ωB97X-D3(BJ) gives the product complex of the gas-phase reaction Mo(N(CH3)2)4 + Si(OH)(NH2)3 → Mo(OSi(NH2)3)(N(CH3)2)3 + HN(CH3)2 (singlet; second reactant: a molecular model of a silanol on nitride; surface modeled: silicon nitride) (remark: spin-contaminated) a d(Mo–N) for the bond broken by the reaction of 2.39 Å, a Mayer bond index of the Mo-N bond that the reaction cleaves of 0.32, a d(H–O) for the bond broken by the reaction of 2.13 Å, a Mayer bond index of the H-O bond that the reaction cleaves of 0.02, a r(Mo–O) for the bond made in the reaction of 2.12 Å and a MBO of the Mo–O bond that forms in the reaction of 0.58.
ωB97X-D3(BJ) predicts that the Mo(CH₂CHCH₂)₃(N(CH₃)₂) + SiH₃CH₂CHCH₂ product channel of the gas-phase Mo(CH₂CHCH₂)₄ + SiH₃N(CH₃)₂ reaction has a newly formed Mo–N bond distance in product 1 of 2.02 Å, a Mayer's bond order for the new molybdenum-nitrogen bond in the first-listed product of 0.93, a Hirshfeld charge of Mo in the first product of 0.54 e, a r_Si–C (new bond in product 2) of 1.88 Å, a BO_Mayer(Si–C) of the new bond in product 2 of 1.03 and a partial atomic charge of silicon in the second product (Hirshfeld method) of 0.31 e.